Simulation summary

bare Ru(0001), reaction [CH3O3S]* + Ru(EtCp)2 → EtCp* + [CH3O3S]Ru(EtCp)* (Ru(EtCp)2 = bis(ethylcyclopentadienyl)ruthenium) at a full inhibitor layer of methanesulfonic acid (bound by MeSO3H → CH3SO3* + ½ H2; 5.7 per nm²), 1.57 nm² cell, gas at 10 Pa by transition-state theory on optB88-vdW//r2SCAN+rVV10 (remark: not checked against measurements; a surface atom is drawn up, over an unknown barrier; an inhibitor lifts off the surface, over an unknown barrier; from a constrained structure, not a true saddle; includes a rearrangement of the surface; its electronic state is in doubt; with estimated vibrations) → log10(k/s⁻¹) from the adsorbed state at 250 °C -53.1
amorphous In-Ga-Zn oxide (In:Ga:Zn = 2:1:1), O atom (bonded to 3 Ga and 1 Zn; to 2 Ga and 1 Zn without the defect; 2.69 Å from the defect) at an O vacancy holding two H (charge +2; as one H on metal and a hydroxyl; the missing O was bonded to 1 In, 1 Ga and 2 Zn; nearest metals In at 1.8 Å, Zn at 2.0 Å, Zn at 2.2 Å, Ga at 2.4 Å and Zn at 3.6 Å) by HSE06 on r2SCAN geometries (remark: such values missed their lab check; a learned potential made the glass) → ¹⁷O quadrupole coupling constant (C_Q) 4.04 MHz
a free-standing (210) film of 6 cation layers cut from brookite (Pbca) TiO2, indexed on a 9.2 × 5.4 × 5.1 Å cell, bare by one-shot HSE06 on r2SCAN+rVV10 orbitals and geometries (remark: this method missed its lab check; the k-mesh can miss a band edge) → ionization energy (IE) from the bulk VBM to the mean vacuum level of the two faces 8.22 eV
InGaZnO4 in the amorphous phase, Ga atom (bonded to 5 O; 2.54 Å from the defect) at interstitial H (charge -1; as a hydroxyl; nearest metals Ga at 2.5 Å, In at 2.6 Å, Zn at 2.8 Å, Zn at 2.9 Å and In at 3.1 Å) by r2SCAN (remark: not checked against measurements; a learned potential made the glass; it may ionize in a larger cell; metals trap two of the electrons, and in HSE06 such forms are almost never as stable as charge +1; without the cell's charged background, about 0.2 eV higher per unit of positive charge; with the core hole its sign may differ) → Ga 1s binding energy shift without final-state effects, relative to the Ga average in the defect-free film 0.23 eV, change in the atom's initial-state Ga 1s binding energy on introducing the defect 0.13 eV
polar orthorhombic (Pca21) HfO2 with 12.5% Ce on the cation sites, the dopants filling adjacent cation planes in turn, normal to the b axis, uniform P → −P switching, O through the cation planes via Pbcm, unstressed Hf28Ce4O64 cell by r2SCAN+rVV10 (remark: not checked against measurements) → barrier height for polarization switching 162.0 meV per formula unit, energy difference between the reversed and initial states at fixed dopant positions -0.2 meV per formula unit, spontaneous polarisation along c, taken as half the switched charge 71.7 μC/cm²
Si(100)-(2×1) with two H per dimer, one on each dimer atom, reaction Si-H* + TiI4 → Si-TiI3* + HI, 1.18 nm² of surface per supercell by rev-vdW-DF2//r2SCAN+rVV10 (remark: r2SCAN+rVV10 missed its lab check on barriers) → barrier height measured from the adsorbed state 1.64 eV, apparent barrier (transition state vs. separated reactants) 1.18 eV
freestanding HfO2 thin film with (111) surfaces and 5 cation layers derived from the cubic P-43m structure, at -6% biaxial strain, bare, held to its symmetry by LDA on r2SCAN+rVV10 geometries (remark: not checked against measurements) → E_bulk(parent crystal, same strain) − E_bulk(monoclinic P21/c, unstrained) 272.9 meV per cation
amorphous In-Ga-Zn oxide (In:Ga:Zn = 1:3:2), O atom (bonded to 1 In and 2 Ga; 2.93 Å from the defect) at interstitial H (charge +1; as a hydroxyl; nearest metals Ga at 2.4 Å, Zn at 2.5 Å, Ga at 2.9 Å, In at 3.0 Å and In at 3.0 Å) by r2SCAN (remark: not checked against measurements; a learned potential made the glass; without the cell's charged background, about 0.2 eV higher per unit of positive charge; with the core hole its sign may differ) → O 1s binding energy shift without final-state effects, relative to the O average in the defect-free film 0.34 eV, change in the atom's initial-state O 1s binding energy on introducing the defect 0.16 eV
an O vacancy in amorphous Ga-Zn oxide (Ga:Zn = 1:1), 162-atom sample no. 8, Fermi level at the conduction band minimum, against ½O2 by HSE06 (remark: a learned potential made the glass; not checked against measurements) → minimum formation energy among the sites for charge +2 2.67 eV, minimum formation energy among the sites for charge 0 2.98 eV
indium(III) phosphide, C substitutional on In, +1 charge state, 1 × 10²⁰ defects per cm³, excluding phonon scattering by free carriers by HSE06 (partly with r2SCAN force constants) + T-matrix and Boltzmann transport (remark: the same calculation in r2SCAN missed its lab check on dopants that give free carriers; the defect's scattering is probably a little low) → average inverse phonon lifetime due to defects at 0.5 THz 0.061 ns⁻¹, average inverse phonon lifetime due to defects at 1 THz 1.4 ns⁻¹, average inverse phonon lifetime due to defects at 1.5 THz 13 ns⁻¹, average inverse phonon lifetime due to defects at 2 THz 43 ns⁻¹, average inverse phonon lifetime due to defects at 3 THz 84 ns⁻¹
a-SiO2 with a surface OH coverage of 4.1 per nm², reaction OH* + PhSH → SPh* + H2O (PhSH = benzenethiol), 1.45 nm² of surface per supercell by rev-vdW-DF2//r2SCAN+rVV10 (remark: r2SCAN+rVV10 missed its lab check on barriers; one patch of a glass that a learned potential made; the slab has a lower form) → barrier height measured from the adsorbed state 1.80 eV, apparent barrier (transition state vs. separated reactants) 0.91 eV
the reaction WI4* → WI3* + I* on Si-terminated tetragonal WSi2(112) by rev-vdW-DF2 (remark: the surface itself rearranges) → breaking W-I bond distance at the TS 3.39 Å, ν_imag of the transition state (magnitude, slab frozen) 35 1/cm, total net Bader charge of the adsorbed species in the TS geometry -0.88 e, zero-point vibrational energy correction to the forward reaction barrier 0.00 eV